crystal	symmetry	system	observed	functional	remark	result
Sc4Ru2InAl	#47	-	-	PW91	-	volume 18.9 Å³ per atom
CoCu	#156	-	-	WC	-	magnetic moment 0.77 μB/atom
Pb2SSe	#166	-	-	DFT-PBE	-	formation energy per atom -0.55 eV per atom
BaPbZr2O6	#25	-	-	DFT-PBEsol	-	volume 14.6 Å³ per atom
WZ aluminum arsenide	-	-3% biaxial strain in the (10-10) plane, other dimensions held	unstrained AlAs (F-43m): smallest direct gap 3.13 eV (Γ point)	WC	-	theoretical smallest direct gap 1.652 eV
Be2Ta3	#127	-	-	DFT (LDA)	-	volume 13.5 Å³ per atom
anatase-type tin dioxide	-	-	-	MACE-MPA-0 (machine-learned potential)	-	total-energy difference E − E_Pa-3 -26.52 meV/atom
LiCdPO4	I-4	-0.8% biaxial strain in the (110) plane	-	DFT-PBE	without LO-TO splitting	ω_max(Γ) 970 cm^-1